We ran r2SCAN molecular dynamics on the recoil ejection of F from the surface of initially clean m-HfO2(-111) carrying 1.5 added HF per nm² (kick along the outward normal to the F atom, which has 1 F-Hf bond to the surface and lies 0.07 Å below the highest atom, 1.31 nm² cell at 0 K, one trajectory after a recoil of 8.014 eV) and found that its greatest force pulling the F back is 2.94 eV/Å, its rise of the F at the greatest force is 0.54 Å, its angle of its flight from the normal (as the F comes clear) is 3 degrees, its kinetic energy of its lateral motion (as the F comes clear) is 0.01 eV, its kinetic energy of the slab (as the F comes clear) is 0.25 eV and its largest displacement in the slab (as the F comes clear) is 0.86 Å.
We ran r2SCAN molecular dynamics on the recoil ejection of F from the surface of clean Mo(100) surface after addition of 15.2 F/nm² (kick along the outward normal to the F atom, which has 2 F-Mo bonds to the surface and is outermost, 0.79 nm² cell at 0 K, one trajectory after a recoil of 4.841 eV) and found that its greatest force pulling the F back is 3.14 eV/Å, its rise of the F at the greatest force is 0.62 Å, its angle of its flight from the normal (as the F comes clear) is 4 degrees, its kinetic energy of its lateral motion (as the F comes clear) is 0.00 eV, its kinetic energy of the slab (as the F comes clear) is 0.14 eV and its largest displacement in the slab (as the F comes clear) is 0.20 Å.